{"formula": "one Cl atom on free-standing graphene with a divacancy whose 4 rim atoms are replaced by O", "xc": "transition-state theory on rev-vdW-DF2 on r²SCAN+rVV10 geometries", "remark": "not checked against measurements; bonds of the sheet break open; the atom probably desorbs more easily than it passes; rough, by a factor of ten or more; no tunnelling", "log_10[k(25 °C)/s⁻¹] for crossing the sheet-penetration barrier from the site where it lands": -30.5, "log_10[k(400 °C)/s⁻¹] for crossing the sheet-penetration barrier from the site where it lands": -6.9}
{"formula": "substitutional chlorine impurity (Cl_O) in amorphous In-Ga-Zn-O of composition In:Ga:Zn = 3:2:1", "case": "O site with Ga–O = 1.84 Å and In–O = 2.08, 2.11 Å before defect formation", "xc": "r2SCAN", "remark": "a learned potential made the glass; not checked against measurements; one site in one model; a lower form exists; it settled at another place or with other bonds; includes a lasting rearrangement of the glass", "Fermi level, counted upwards from the conduction band minimum, at which the ion takes two electrons and parts into a neutral O vacancy and a distant ion (charge +1) [eV]": 1.06}